{"compound": "CdPb₅S₆", "space_group": "P-3m1", "method": "r²SCAN+rVV10+SOC", "hole mass (harmonic mean over directions) [m_e]": 0.160}
{"compound": "Sn₂CdPbS₄", "space_group": "Pm", "method": "GLLB-SC", "hole mass (harmonic mean over directions) [m_e]": 0.246}
{"compound": "In₂Po₅", "space_group": "C2/m", "method": "r²SCAN+D4", "hole mass (harmonic mean over directions) [m_e]": 0.451}
{"compound": "InCuSTe", "space_group": "Cc", "method": "r²SCAN", "hole mass (harmonic mean over directions) [m_e]": 0.448}
{"compound": "AlIn₄P₅", "space_group": "I-4m2", "method": "MGGAC", "hole mass (harmonic mean over directions) [m_e]": 0.295}
{"compound": "SnB₂O₃F₂", "space_group": "P31m", "method": "optB86b-vdW", "hole mass (harmonic mean over directions) [m_e]": 1.540}
{"compound": "ZnHg₂MgTe₄", "space_group": "R3m", "method": "r²SCAN", "hole mass (harmonic mean over directions) [m_e]": 0.105}
{"compound": "Ga₆Al₂TeS₅Se₂", "space_group": "Cm", "method": "LDA", "hole mass (harmonic mean over directions) [m_e]": 0.341}
{"compound": "InAlSc₂YN₅", "space_group": "C2/m", "method": "GGA-PBEsol", "remark": "doubtful", "hole mass (harmonic mean over directions) [m_e]": 0.729}
{"compound": "MnPdO4", "space_group": "C2/m", "system": "sheet, 2 layers", "method": "r²SCAN", "remark": "not the ground state; doubtful", "hole mass (harmonic mean over directions) [m_e]": 2.704}
{"compound": "K₂H₂SSe", "space_group": "P-1", "method": "r²SCAN+D3(BJ)", "hole mass (harmonic mean over directions) [m_e]": 1.035}
{"compound": "AlSb", "space_group": "P4₂/mnm", "method": "LDA", "hole mass (harmonic mean over directions) [m_e]": 0.309, "experimental value": "AlSb (F-43m): hole mass = 0.4 m_e"}
{"compound": "MnC₂O₆", "space_group": "R-3", "method": "r²SCAN", "hole mass (harmonic mean over directions) [m_e]": 1.778, "largest spin moment on one atom [μB]": 2.694}
{"compound": "Zn₆Sb₃AsO₁₂", "space_group": "Pc", "method": "r²SCAN", "remark": "doubtful", "hole mass (harmonic mean over directions) [m_e]": 3.053}
{"compound": "YLaO₄", "space_group": "Cm", "method": "r²SCAN", "hole mass (harmonic mean over directions) [m_e]": 1.640}
{"compound": "Li₂Si₃GeAs₆", "space_group": "P1", "method": "HSE", "hole mass (harmonic mean over directions) [m_e]": 0.533, "energy of mixing from LiGe2As3 and LiSi2As3 in the Imm2 structure [meV/atom]": 0.056}
{"compound": "RhTeBr", "space_group": "P2₁/m", "system": "2D sheet, layer count 4", "method": "rVV10", "remark": "doubtful: the gap is so narrow that the bands may be inverted", "hole mass (harmonic mean over directions) [m_e]": 0.276}
{"compound": "HfNAt", "space_group": "Pmmn", "system": "2D sheet, layer count 1", "method": "HSE06+D3", "remark": "doubtful", "hole mass (harmonic mean over directions) [m_e]": 0.240}
{"compound": "MgBeSnPbP4", "space_group": "I-4", "method": "mBEEF", "hole mass (harmonic mean over directions) [m_e]": 0.254}
{"compound": "Ca₆SeTe₅", "space_group": "C2/m", "method": "SOGGA11", "hole mass (harmonic mean over directions) [m_e]": 0.346, "shear modulus (Hill average) [GPa]": 22.86, "Young's modulus (Hill average) [GPa]": 57.16, "Poisson's ratio (Hill average)": 0.250, "longitudinal speed of sound in a polycrystal [km/s]": 4.057, "transverse speed of sound in a polycrystal [km/s]": 2.342}
{"compound": "Ge₃S₂I₂", "space_group": "C2/m", "system": "2D sheet, layer count 2", "method": "GAM", "remark": "doubtful", "hole mass (harmonic mean over directions) [m_e]": 0.195}
{"compound": "Sn₂TeSeO₁₀", "space_group": "C2", "method": "PBEsol+D3(BJ)", "remark": "doubtful", "hole mass (harmonic mean over directions) [m_e]": 2.707}
{"compound": "CuSe₂Cl", "space_group": "P2₁/c", "system": "2D sheet, layer count 3", "method": "r²SCAN+D3(BJ)-ATM", "hole mass (harmonic mean over directions) [m_e]": 0.879}
{"compound": "Sr4PSbICl", "space_group": "P2/m", "method": "GGA-PBEsol", "remark": "doubtful", "hole mass (harmonic mean over directions) [m_e]": 0.483}
{"compound": "AlGaAgNaO₄", "space_group": "I-4", "method": "r²SCAN", "remark": "doubtful", "hole mass (harmonic mean over directions) [m_e]": 2.471}
{"compound": "IrCs₄S₃O", "space_group": "P1", "method": "r²SCAN", "remark": "not the ground state", "hole mass (harmonic mean over directions) [m_e]": 3.435, "shear modulus (Hill average) [GPa]": 7.25, "Young's modulus (Hill average) [GPa]": 19.10, "highest zone-centre vibration of the computed cell [cm⁻¹]": 651.5, "largest spin moment on one atom [μB]": 1.151, "energy of mixing from Cs4IrO4 and Cs4IrS4 in the C2/m structure [meV/atom]": 14.71}
{"compound": "Sr6S5Se", "space_group": "C2/m", "method": "v2-sregTM", "hole mass (harmonic mean over directions) [m_e]": 0.548}
{"compound": "V₂NbTaPbO₁₁", "space_group": "R3m", "method": "r²SCAN", "hole mass (harmonic mean over directions) [m_e]": 2.049, "median energy of the optical transitions [eV]": 6.279}
{"compound": "Cd2SnS4", "space_group": "I-4", "method": "GGA-PBEsol", "hole mass (harmonic mean over directions) [m_e]": 0.387}
{"compound": "HgZn₂MgSeTe₃", "space_group": "Pm", "method": "r²SCAN", "hole mass (harmonic mean over directions) [m_e]": 0.455, "shear modulus (Hill average) [GPa]": 19.30, "Young's modulus (Hill average) [GPa]": 50.85, "highest zone-centre vibration of the computed cell [cm⁻¹]": 275.3, "energy of mixing from MgZn3SeTe3 and MgHg3SeTe3 in the Pmm2 structure [meV/atom]": 3.581, "Poisson's ratio (Hill average)": 0.317}
{"compound": "Pt₂ZrS₂Se₄", "space_group": "Cm", "method": "TASK", "hole mass (harmonic mean over directions) [m_e]": 1.251}
{"compound": "B₅N₄P", "space_group": "I-4", "method": "r²SCAN", "hole mass (harmonic mean over directions) [m_e]": 0.543}